DFT results

the aqueous equilibrium [Sr(C4H5O6)(H2O)7]⁺ ⇌ [Sr(C4H4O6)(H2O)6] + H2O + H⁺, ligand, in any protonation state: L-tartrate | ωB97M-V/SMD//B3LYP-D4 with 12 explicit outer waters (remark: this method missed its lab check; the method's mean absolute error on like measurements is 1.6 log units) | pK_a at 25 °C 4.4 | standard Gibbs free energy of reaction at 25 °C 25.1 kJ mol⁻¹